Simulation summary

Calculations on CoP2 (P21/c, no. 14) (at a temperature of 600 K) with r2SCAN meta-GGA yield an a-axis lattice thermal conductivity of a single 100 nm grain of 16 W/m-K, a b-axis κph within one 100 nm crystallite of 20 W/m-K and a κL along c in a single 100 nm grain of 18 W/m-K. Calculations on tolbachite (CuCl2) (C2/m, no. 12) (at a temperature of 300 K) with r²SCAN+rVV10 yield an a-axis lattice thermal conductivity of a single 100 nm grain of 1.4 W/m-K, a b-axis κph within one 100 nm crystallite of 9.6 W/m-K and a κL along c in a single 100 nm grain of 0.64 W/m-K. With r2SCAN meta-GGA, we obtain for beta-LaB5O9 (at a temperature of 300 K) an a-axis lattice thermal conductivity of a single 100 nm grain of 3.5 W/m-K, a b-axis κph within one 100 nm crystallite of 2.0 W/m-K and a κL along c in a single 100 nm grain of 2.9 W/m-K. With r²SCAN+U, we obtain for NiFeGaO4 (Imma, no. 74) (at a temperature of 300 K) an a-axis lattice thermal conductivity of a single 100 nm grain of 11 W/m-K, a b-axis κph within one 100 nm crystallite of 12 W/m-K and a κL along c in a single 100 nm grain of 11 W/m-K. With r2SCAN meta-GGA, we obtain for Ca2ScTaO6 (P21/m) (at 600 K) an a-axis lattice thermal conductivity of a single 100 nm grain of 2.1 W/m-K, a b-axis κph within one 100 nm crystallite of 2.6 W/m-K and a κL along c in a single 100 nm grain of 2.0 W/m-K. With r2SCAN meta-GGA, we obtain for MgAl3SiO6(BO3) (Pnma, no. 62) (at a temperature of 600 K) an a-axis lattice thermal conductivity of a single 100 nm grain of 3.2 W/m-K, a b-axis κph within one 100 nm crystallite of 5.8 W/m-K and a κL along c in a single 100 nm grain of 4.6 W/m-K. With r²SCAN+U, we obtain for orthorhombic GdFeO3 (at a temperature of 600 K) an a-axis lattice thermal conductivity of a single 100 nm grain of 2.3 W/m-K, a b-axis κph within one 100 nm crystallite of 2.5 W/m-K and a κL along c in a single 100 nm grain of 2.4 W/m-K. Calculations on Sr4CoSbO8 (Cmmm, no. 65) (at a temperature of 300 K) with r²SCAN+U yield an a-axis lattice thermal conductivity of a single 100 nm grain of 1.8 W/m-K, a b-axis κph within one 100 nm crystallite of 1.4 W/m-K and a κL along c in a single 100 nm grain of 1.7 W/m-K. With r2SCAN meta-GGA, we obtain for Mg2Cr3VS8 (R-3m, no. 166) (at a temperature of 600 K) an a-axis lattice thermal conductivity of a single 100 nm grain of 2.4 W/m-K, a b-axis κph within one 100 nm crystallite of 2.4 W/m-K and a κL along c in a single 100 nm grain of 1.9 W/m-K. With r2SCAN meta-GGA, we obtain for Li2ZnGeO4 (Pc) (at 300 K) an a-axis lattice thermal conductivity of a single 100 nm grain of 8.0 W/m-K, a b-axis κph within one 100 nm crystallite of 6.2 W/m-K and a κL along c in a single 100 nm grain of 6.8 W/m-K. Calculations on MnTi(PO4)2 (P21/m, no. 11) (at a temperature of 300 K) with r²SCAN+U yield an a-axis lattice thermal conductivity of a single 100 nm grain of 3.9 W/m-K, a b-axis κph within one 100 nm crystallite of 4.1 W/m-K and a κL along c in a single 100 nm grain of 3.5 W/m-K. With r2SCAN meta-GGA, we obtain for RbSm2CuS4 (Cmcm, no. 63) (at a temperature of 600 K) an a-axis lattice thermal conductivity of a single 100 nm grain of 1.5 W/m-K, a b-axis κph within one 100 nm crystallite of 0.80 W/m-K and a κL along c in a single 100 nm grain of 0.92 W/m-K.